First-principles data

PBEsol gives tetragonal Sr2ZrSnO6 (space group #83) an E_form of -2.86 eV atom⁻¹.

PBEsol predicts that hexagonal NaLiSe2 (space group #194) has an E_form of -0.81 eV atom⁻¹.

PBE predicts that cubic GdPtHgAg (space group #216) has an E_form of -0.49 eV atom⁻¹.

LDA predicts that tetragonal Rb2CaH2Cl2 (space group #123) has an E_form of -1.40 eV atom⁻¹.

PBEsol gives a free-standing 2D crystal of Sc2SeTe2 an E_form of -1.31 eV atom⁻¹.

LDA predicts that Ge2Ga2Te5 (space group P-3m1) (remark: doubtful: it includes the strain energy of another functional's geometry) has an E_form of -0.13 eV atom⁻¹.

PBEsol predicts that HfNbO4 (space group I-4m2) (remark: doubtful: it includes the strain energy of another functional's geometry) has an E_form of -2.97 eV atom⁻¹.

SevenNet-l3i5 (machine-learned potential) predicts that rhombohedral Hf4TiCN4 (space group #160) has an E_form of -1.63 eV atom⁻¹.